Computed values

adlayer of tmeda on Al-terminated Ni2Al3(10-11), 1.21 nm² cell, tmeda: tetramethylethylenediamine by r2SCAN+rVV10//rev-vdW-DF2 (remark: not checked against measurements) → average E_ads at 0.8 adsorbates/nm², negative for exothermic adsorption -1.76 eV, average E_ads at 1.7 adsorbates/nm², negative for exothermic adsorption -1.41 eV, average E_ads at 2.5 adsorbates/nm², negative for exothermic adsorption -1.20 eV
isolated slab with 5 metal-atom layers built from bulk non-polar Pbcn HfO2 in the (111) orientation, hkl in the 4.9 × 5.7 × 5.2 Å cell setting, O → 2 F substitution at a coverage of 2 per 48 Å² on each surface by one-shot HSE06 on r2SCAN+rVV10 orbitals and geometries (remark: not checked against measurements; the bare film is only metastable) → energy of the exchange reaction between the bare film and HF, evolving H2O, per O replaced by 2 F (negative if exothermic) -2.377 eV, ionisation energy minus that of the adsorbate-free film (taken from the bulk valence band edge, mean of both sides) 1.33 eV
clean 4H-SiC(11-20), etch step CHF3(g) → CF2 (on 1 C and 1 Si) + F (on 1 Si) + H (on 1 C) (CHF3 breaking its C-F bond), surface area of 1.07 nm² per cell by RPBE//r2SCAN+rVV10 (remark: not checked against measurements; other bonds change too) → activation energy from the adsorbed state 0.25 eV, ETS relative to the separated reactants 0.40 eV, reverse reaction barrier 2.62 eV, Ea,overall (largest rise from any state to a later one) 0.40 eV
zircon-type ZrSiO4, P-on-Si substitution complexed with an Al-on-Si substitution, charge +1, spin 1/2, about Cs symmetry, nucleus: Si with 4 O at 1.63 Å, 3.32 Å from the atom with the most spin by r2SCAN on HSE06 geometries → net spin within the atom's Voronoi cell -0.001 electrons
bixbyite yttrium oxide, interstitial H complexed with a Hf-on-Y substitution, charge +1, spin 1/2, on the Y site with 6 O at a mean 2.28 Å, about C1 symmetry, nucleus: H with 6 O at 2.38 to 2.59 Å and 4 Y at 2.41 to 2.49 Å, part of the defect and with the most spin by HSE06 hybrid DFT (remark: this charge is never the stable one) → ¹H HFC Axx (principal value of smallest magnitude) 1122 MHz, median-magnitude eigenvalue of A(¹H) 1124 MHz, largest-magnitude principal value of the ¹H hyperfine tensor 1126 MHz
layered hexagonal ZnO, held flat, with Ga substituted on 4.17% of cation sites and 2.08% of cation sites left vacant for charge compensation, relaxed lattice parameters and positions (zero stress), one Zn45Ga2O48 SQS, no configurational averaging by r2SCAN+rVV10 → ECN of Zn 4.4, mean bond distance of Zn to its bonded neighbours 2.020 Å, ECN of Ga 4.5, mean bond distance of Ga to its bonded neighbours 1.919 Å, ECN of O 4.3, mean bond distance of O to its bonded neighbours 2.015 Å
a-In–Ga–Zn–O with cation ratio In:Ga:Zn = 1:1:2, Zn atom (bonded to 4 O; to 5 O without the defect; 2.25 Å from the defect) at an O vacancy (charge +2; the missing O was bonded to 4 Zn; nearest metals Zn at 2.2 Å, Zn at 2.5 Å, Zn at 2.6 Å, Ga at 3.3 Å and Ga at 3.6 Å) by HSE06 on r2SCAN geometries (remark: such values missed their lab check; a learned potential made the glass; the sign means little, as η is near 1) → nuclear quadrupole coupling constant C_Q of ⁶⁷Zn -27.5 MHz
low-density non-crystalline InGaZnO4 (mass density 5.53 g/cm³), O atom (neighbours Ga at 1.91 Å (which has 5 O), Zn at 1.97 Å (4 O), Zn at 2.13 Å (4 O), In at 2.15 Å (5 O)), quenched sample no. 5, free of defects, convolved with a 1 eV broadening function, energies calibrated on the observed peak of ZnO by r2SCAN with a full core hole (remark: such values missed their lab check; a learned potential made the glass) → oxygen K-edge photoabsorption onset (defined by σ reaching 0.25 Mb) 532.31 eV, O K-edge absorption centroid position in the 528–548 eV window 538.43 eV, energy position E_max of the only O K-edge XAS maximum 535.1 eV
a free-standing (0001) film of 6 cation layers cut from hexagonal (P-3m1) La2O3, indexed on a 3.9 × 3.9 × 6.1 Å cell, 2×2 cell, bare, doped with 1 Al for La per 53 Å² cell, dopants in the outermost cation layer by LDA on r2SCAN+rVV10 geometries (remark: the same calculation in r2SCAN+rVV10 missed its lab check; includes a lasting rearrangement of the host) → segregation energy E_seg relative to the slab centre (negative = favourable) -0.567 eV per Al
O₂Si-back-bonded Si dangling bond near the SiO2/Si(111) interface, 1.4 Å into the amorphous SiO2 from interface 1, total charge +1, reaction: Si-H + H in a bond of the channel → bare Si + H2 by HISS + transition-state theory with a kT/h prefactor (remark: one path at one site in one model; the reactants have a lower arrangement; the same calculation in HSE06 missed its lab check) → log10 kf (kf in s⁻¹, ZPE-corrected) at 125 °C -4.1, log10 kf (kf in s⁻¹, ZPE-corrected) at 400 °C 3.1
bare MgO(100) slab, etch step COF2(g) → COF (on 1 Mg and 1 O) + F (on 2 Mg), with the surface's Mg-O parted (COF2 breaking its C-F bond), simulation cell of 1.41 nm² by HSE06-D3(BJ)//r2SCAN+rVV10 → calculated gap between the highest occupied and lowest unoccupied levels of the thin slab before reaction, including surface states 4.86 eV, pre-reaction highest occupied energy level of the slab with respect to vacuum -6.12 eV, pre-reaction lowest unoccupied energy level of the slab with respect to vacuum -1.26 eV
C (space group Fd-3m), interstitial N, net spin 1 μB at charge 0 and 0 μB at charge -1 by r2SCAN meta-GGA → total mass-weighted distortion ΔQ (0/-1) 0.24 amu^½ Å, ΔR_max between charge states 0 and -1 0.02 Å
a-GaZnO (Ga:Zn = 5:1), O atom (bonded to 3 Ga; 2.67 Å from the defect) at an O vacancy with two H 2.7 and 4.2 Å away (charge +2; as one H on metal and a hydroxyl; the missing O was bonded to 3 Ga; the metals nearest to the vacant site are Ga at 2.0 Å, Ga at 2.1 Å, Ga at 2.4 Å, Ga at 2.8 Å and Ga at 3.4 Å) by r2SCAN meta-GGA (remark: not checked against measurements; a learned potential made the glass; without the cell's charged background, about 0.2 eV higher per unit of positive charge; with the core hole its sign may differ) → initial-state O 1s core-level binding energy shift relative to the O average in the defect-free film 0.56 eV, O 1s binding energy shift in the initial-state approximation, relative to the same atom without the defect -0.18 eV
α-cristobalite SiO2(101) with 4.9 single silanols per nm², band of the torsion of OH bonded to Hf (mixed with the bend of OH bonded to Hf and Si; one mode per cell) at the reacting site after the step O-HfCl2(OH)* + H2O → O-HfCl(OH)2* + HCl (earlier: HfCl4 binds at O-H and loses Cl as HCl, then H2O replaces the grafted group's Cl with OH, releasing HCl), 1.6 nm² cell by DFT (PBEsol) (remark: not checked against measurements; the product may have lower forms; less sure, as it couples to atoms that were held; rough, from few k-points) → infrared band strength per cell, summed over the two in-plane axes 130 km/mol
a-InGaO (In:Ga = 1:5), In atom (bonded to 5 O and 1 H; to 6 O without the defect; 1.96 Å from the defect) at interstitial H (charge -1; as H on metal; nearest metals In at 1.8 Å, In at 2.0 Å, Ga at 2.8 Å, Ga at 2.8 Å and In at 3.2 Å) by r2SCAN meta-GGA (remark: not checked against measurements; a learned potential made the glass; usually not the lowest form at this charge; includes a lasting rearrangement of the glass; without the cell's charged background, about 0.2 eV higher per unit of positive charge; with the core hole its sign may differ) → initial-state In 1s core-level binding energy shift relative to the In average in the defect-free film 0.06 eV, In 1s binding energy shift in the initial-state approximation, relative to the same atom without the defect 0.00 eV
MgAl2O4 (amorphous), reaction Al-O + HF → Al-F + H-O of one molecule with one Al-O bond, single typical site, bond length 1.74 Å, target Al coordination: 4 O, leaving O coordination: 2 Al and 1 Mg, angles to the bond at O: 94°, 122° by r2SCAN+rVV10 (remark: a learned potential made the glass; other bonds change too; the molecule falls apart with no barrier; the attacked bond doesn't fully break; includes a lasting rearrangement of the glass) → zero-point contribution to the energy of reaction (referenced to the isolated molecule and pristine glass) 0.11 eV